K8Au4P2BiSb [Imm2] by GGA-PBEsol → average electron effective mass 0.32 m0
ScI3 (scandium iodide), scandium-site yttrium (YSc) in a sheet, 1 in every 8 substituted by r2SCAN+D3(BJ)-ATM → electron affinity χ 4.05 eV
Zr5Ga2Sb [Fmmm] by r²SCAN → DOS near EF (about ±0.4 eV) 1.056 states/eV per atom
PdPtCu2O4 [P2/m] by PBEsol+DMFT → largest screened d-shell local moment in the paramagnetic phase 0.562 μ_B, largest unscreened (instantaneous) d-shell local moment 0.972 μ_B, QP mass enhancement 2.062
Hf3TiN4 [P4/mmm] by r²SCAN → a-axis lattice constant 3.163 Å, lattice parameter c 8.928 Å
IrSF [P3m1], nanosheet, 2-layer-thick film by HSE06+D3(BJ) (remark: doubtful) → valence band maximum below the vacuum level 5.66 eV
Fe3Al4 [I4/mmm], iron-site zinc (ZnFe) (9-fold site), 1 in every 15 substituted by GGA-PBEsol → a-axis lattice constant 2.991 Å, lattice parameter c 19.61 Å, average distance from the dopant site to its 9 nearest neighbors 2.544 Å, per-atom volume change ΔV/V0 1.129 %
Y5Rh2Sn [Fmmm] by GGA-PBEsol → DOS near EF (about ±0.4 eV) 0.945 states/eV per atom
Hf4In2BN [P-3m1], boron-site carbon (CB), 1 in every 4 substituted by BEEF-vdW → DOS near EF (about ±0.4 eV) 0.364 states/eV per atom
monoclinic vanadium ditelluride [C2/m] by LDA → magnetic moment 0.03 Bohr magnetons per atom
Pb2SnS2Te [P-3m1] by HSE → calculated bandgap 0.60 eV
B2 zirconium cobalt(110) surface [Pm-3m], film thickness 6.7 Å by r²SCAN (remark: not the ground state) → specific surface energy 2.01 J/m^2
Pd4Ag5(001) surface [I4/mmm], film thickness 6.0 Å by PBEsol+DMFT → largest screened d-shell local moment in the paramagnetic phase 0.012 μ_B, largest unscreened (instantaneous) d-shell local moment 0.567 μ_B, QP mass enhancement 1.027
Ti2ZnN, thin (10-10)-oriented layer, around 13 angstroms thick, outermost titanium swapped out for hafnium by r²SCAN → work function φ 3.85 eV
rock-salt CdS [Fm-3m] by r²SCAN → calculated bandgap 0.75 eV [expt.: CdS (greenockite, P63mc): band gap = 2.4 eV]
YRu4P2 [P4_2/mnm] by vdW-DF2 → calculated bandgap 0.00 eV
Ag2Cu [C2/m], silver-site palladium (PdAg) (site 3 of 3), 1 in every 24 substituted by r²SCAN → ΔE_sub -0.27 eV
CsH4AlO2F4 [C2/c], neutral interstitial hydrogen (H_{i}), 24-atom supercell, elemental reference states by optPBE-vdW (remark: doubtful: it includes the strain energy of another functional's geometry) → formation energy E_f 2.62 eV
In4SeS3, sheet by vdW-DF-C09 (remark: doubtful) → electron affinity χ 4.46 eV
FeCo4Ni3(11-20) surface [R3m], film thickness 6.1 Å by GGA-PBEsol → DOS near EF (about ±0.2 eV) 1.233 states/eV per atom, spin polarization around the Fermi energy -67.67 %, largest atomic spin magnetic moment 2.927 μ_B
Mg2CdZnTe4(11-20) surface [R3m], film thickness 6.7 Å by HSE → specific surface energy 0.31 J/m^2
Hf2Se (dihafnium selenide) [P6_3/mmc], (10-10)-oriented surface, film thickness 11.8 Å by HSE (remark: doubtful: it includes the strain energy of another functional's geometry) → specific surface energy 2.27 J/m^2
FeCu8 [I4/mmm], (110) surface, 10.7 Å film by HSE12 (remark: not the ground state) → calculated bandgap 0.00 eV
Co2ZnSi [P4/mmm], (110) surface, 11.4 Å film by LDA → DOS near EF (about ±0.2 eV) 0.715 states/eV per atom